Computed values

crystal	system	method	remark	result
Si27C18O45H54 supercell representing low-k OSG (SiCOH) with 2 terminal methyls per 3 Si	one triplet O2 molecule	r2SCAN+rVV10	not checked against measurements; the glass is a bond-switching model; the search can miss sites where the gas takes an electron or reacts	dissolution energy at the most favourable site (referenced to the free gas, negative for binding, 5-cell median) -0.28 eV; ΔE_sol with ZPE (most stable site, relative to the free gas, < 0 if bound, median of 5 cells) -0.25 eV
amorphous silicon oxycarbide with 9% C and no H (modelled as Si42C10O64)	one Ar atom	rev-vdW-DF2 on r2SCAN+rVV10 geometries	not checked against measurements; the glass is a bond-switching model	dissolution energy at the most favourable site (referenced to the free gas, negative for binding, 5-cell median) -0.27 eV
amorphous Si4O5N2	one Cl2 molecule	PBE0-D3(BJ) on r2SCAN+rVV10 geometries	not checked against measurements; a learned potential made the glass; for the intact gas, which may also react with the glass	dissolution energy at the most favourable site (referenced to the free gas, negative for binding, 5-cell median) -0.12 eV
hydrogenated amorphous silicon carbide (SiC:H) with 42% H (modelled as Si40C44H60)	one Xe atom	rev-vdW-DF2 on r2SCAN+rVV10 geometries	not checked against measurements; the glass is a bond-switching model	dissolution energy at the most favourable site (referenced to the free gas, negative for binding, 5-cell median) 0.66 eV
glassy SiO2 of low density	one Ar atom	PBE0-D3(BJ) on r2SCAN+rVV10 geometries	not checked against measurements; the glass is a bond-switching model	dissolution energy at the most favourable site (referenced to the free gas, negative for binding, 5-cell median) -0.22 eV
organosilicate glass (SiCOH) with one methyl group to each Si (modelled as Si22C22O33H66)	one N2 molecule	r2SCAN+rVV10	not checked against measurements; the glass is a bond-switching model	dissolution energy at the most favourable site (referenced to the free gas, negative for binding, 5-cell median) -0.21 eV; ΔE_sol with ZPE (most stable site, relative to the free gas, < 0 if bound, median of 5 cells) -0.18 eV
borophosphosilicate glass with three B and two P to 14 Si (modelled as Si28B6P4O75)	one Kr atom	r2SCAN+rVV10	not checked against measurements; the glass is a bond-switching model	dissolution energy at the most favourable site (referenced to the free gas, negative for binding, 5-cell median) -0.23 eV; ΔE_sol with ZPE (most stable site, relative to the free gas, < 0 if bound, median of 5 cells) -0.22 eV
amorphous ZrO2	one Ar atom	PBE0-D3(BJ) on r2SCAN+rVV10 geometries	not checked against measurements; a learned potential made the glass	dissolution energy at the most favourable site (referenced to the free gas, negative for binding, 5-cell median) 1.25 eV
H-containing amorphous SiBCN (8 at.% H, simulated as Si28B24N54C8H10)	one H2O molecule	rev-vdW-DF2 on r2SCAN+rVV10 geometries	not checked against measurements; the glass is a bond-switching model; for the intact gas, which may also react with the glass	dissolution energy at the most favourable site (referenced to the free gas, negative for binding, 5-cell median) -0.84 eV
hydrogenated amorphous silicon carbonitride (SiCN:H) with 21% H (modelled as Si46N32C26H28)	one H2 molecule	r2SCAN on r2SCAN+rVV10 geometries	not checked against measurements; the glass is a bond-switching model; for the intact gas, which may also react with the glass	dissolution energy at the most favourable site (referenced to the free gas, negative for binding, 5-cell median) -0.05 eV
hydrogenated amorphous silicon carbonitride (SiCN:H) with 39% H (modelled as Si36N22C28H54)	one CO2 molecule	rev-vdW-DF2 on r2SCAN+rVV10 geometries	not checked against measurements; the glass is a bond-switching model; for the intact gas, which may also react with the glass	dissolution energy at the most favourable site (referenced to the free gas, negative for binding, 5-cell median) -0.41 eV
hydrogenated amorphous silicon, with 10% H (modelled as H12Si108)	one triplet O2 molecule	r2SCAN on r2SCAN+rVV10 geometries	not checked against measurements; a learned potential made the glass; the search can miss sites where the gas takes an electron or reacts; for the intact gas, which may also react with the glass; in some cells the gas is partly an ion, which semilocal DFT favours, or some of the gas's spin passes to the glass, or another electronic state may be lower	dissolution energy at the most favourable site (referenced to the free gas, negative for binding, 5-cell median) 0.08 eV
phosphosilicate glass with one P to eight Si (modelled as Si32P4O74)	one Cl2 molecule	r2SCAN on r2SCAN+rVV10 geometries	not checked against measurements; the glass is a bond-switching model	dissolution energy at the most favourable site (referenced to the free gas, negative for binding, 5-cell median) 0.00 eV
organosilicate glass (SiCOH) with one methyl group to three Si (modelled as Si30C10O55H30)	one Xe atom	r2SCAN on r2SCAN+rVV10 geometries	not checked against measurements; the glass is a bond-switching model	dissolution energy at the most favourable site (referenced to the free gas, negative for binding, 5-cell median) 0.03 eV
fluorosilicate glass (SiOF) with 7% F (modelled as Si36F8O68)	one He atom	r2SCAN on r2SCAN+rVV10 geometries	not checked against measurements; the glass is a bond-switching model	dissolution energy at the most favourable site (referenced to the free gas, negative for binding, 5-cell median) -0.01 eV
amorphous SiO2 network averaging 1/6 OH group per Si atom (model stoichiometry Si36O75H6)	one CO2 molecule	PBE0-D3(BJ) on r2SCAN+rVV10 geometries	not checked against measurements; the glass is a bond-switching model	dissolution energy at the most favourable site (referenced to the free gas, negative for binding, 5-cell median) -0.42 eV
a-C:H network whose H atomic fraction is 36% (represented by C96H54)	one CO molecule	rev-vdW-DF2 on r2SCAN+rVV10 geometries	not checked against measurements; the glass is a bond-switching model; for the intact gas, which may also react with the glass	dissolution energy at the most favourable site (referenced to the free gas, negative for binding, 5-cell median) -0.31 eV
H-containing amorphous SiOCN (11 at.% H, simulated as Si40O40N18C10H14)	one CH4 molecule	PBE0-D3(BJ) on r2SCAN+rVV10 geometries	not checked against measurements; the glass is a bond-switching model	dissolution energy at the most favourable site (referenced to the free gas, negative for binding, 5-cell median) -0.39 eV
a-TiO2	one H2O molecule	rev-vdW-DF2 on r2SCAN+rVV10 geometries	not checked against measurements; a learned potential made the glass; for the intact gas, which may also react with the glass	dissolution energy at the most favourable site (referenced to the free gas, negative for binding, 5-cell median) -0.58 eV